Computed values

According to r2SCAN, SrCaPt₄Sb₄ [P4mm] (ε_biax = +4.5% in the (001) plane) has a volume of 23.8 Å^3/atom.
According to r2SCAN, Al3GaP4S12Se4 [P1] has a hole effective mass (harmonic mean over directions) of 0.951 m₀ and a median photon energy hν for optical transitions of 6.356 eV.
According to HSE06, Be₂Mg₃Se₂Te₃ [R3m] (ε_biax = +2% in the (0001) plane) has a calculated energy band gap of 2.33 eV.
According to LDA, Ca₂SeF₂ [P3̄m1] has an ε(0) of 9.2.
As measured, NaCrO2 (R-3m) has a formation enthalpy of -875.3 kJ/mol (298 K). According to r2SCAN, sodium chromite [C2/m] (remark: doubtful: it includes the strain energy of another functional's geometry) has a heat of formation of -2.31 eV/atom.
At the PET-OMat-S (machine-learned potential) level, In₃Al₃Sb₄As₂ [P3m1] shows a lowest zone-center optical phonon frequency (negative if imaginary) of 25.71 cm^-1.
At the HSE06+D3(BJ) level, C₃H₁₂InN [R3m] (remark: doubtful) shows a hole effective mass (harmonic mean over directions) of 2.756 m₀.
According to r2SCAN+rVV10, Zn₂CrS₄ [I4̄2m] (remark: doubtful) has a me* of 0.89 m₀.
According to PBEsol, Ir5Ag [P4/mmm] has a volume of 14.5 Å^3/atom.
In experiments on unstrained V3B2 (P4/mbm), a = 5.746, c = 3.032 Å and the density is 5.83 g/cm³ (X-ray). According to r2SCAN, V₃B₂ [P4/mbm] (ε_biax = -1.6% in the (001) plane) has an a of 5.615 Å, a unit-cell parameter c of 3.038 Å, a D_calc of 6.049 g/cc, a nearest-neighbor distance averaged over all atoms of 2.062 Å, a minimum distance from B to its nearest neighbors of 1.764 Å and a longest B bond length in the first coordination shell of 1.764 Å.
According to HSE06, V₅ReRu₄ [P4/mmm] has a volume of 13.2 Å^3/atom.
At the PBEsol level, RaFe₂Bi₂ [I4/mmm] shows a volume of 25.4 Å^3/atom.
At the HSE12s level, FePt3Cu2 [P4/mmm] shows a volume of 13.8 Å^3/atom.
According to rVV10, C₂₀H₁₄N₄ [P1̄] (under an applied pressure of 6 GPa) has a calculated energy band gap of 1.58 eV.
When NO2 (ionic nitrosonium nitrate) is measured, the bulk modulus is 45 GPa (zero-pressure value from equation of state). At the rev-vdW-DF2 level, cubic nitrogen dioxide [Im3̄] shows a B0 of 11 GPa.
At the r2SCAN level, CoReAs₂ [P6₃/mmc] shows a volume of 14.7 Å^3/atom.
At the HSE06 level, Sc₃Ga₃WO₁₂ [R3] shows a calculated smallest valence-to-conduction band gap at the same k-point of 4.975 eV.
According to HSE06, ScNi₂Pt₂Au [Imm2] (ε_biax = +1.6% in the (001) plane) has a calculated energy band gap of 0.00 eV.
At the r2SCAN level, Ca₂CoZn₂ [Immm] (in the Ca₂PdZn₂ lattice) shows a net magnetization of 0.24 μB/atom.
According to MVS, Ba₂LuWO₆ [P4/mmm] (uniaxially strained by +1% along [100]) has an electronic density of states near the Fermi level (within about 0.2 eV) of 0.122 states/eV per atom.
According to HSE06, Mg₃HgSe₄ [Pmm2] has a me* of 0.18 m₀.
According to PBEsol, ZrFeRu₄ [F4̄3m] has a volume of 15.2 Å^3/atom.
According to r2SCAN, WV₃O₈ [Cmmm] (ε_biax = +2% in the (001) plane) has an electronic density of states near the Fermi level (within about 0.4 eV) of 0.332 states/eV per atom, a spin polarisation near the Fermi level of 98.14 %, a max. atomic spin moment ms of 1.681 μB, an elastic strain energy of 10.31 meV/atom and a mean in-plane stress σ∥ (positive = tensile) of 8.245 GPa.
At the PET-OMat-S (machine-learned potential) level, Sn2CuIn2 [C2/m] shows a volume of 24.2 Å^3/atom.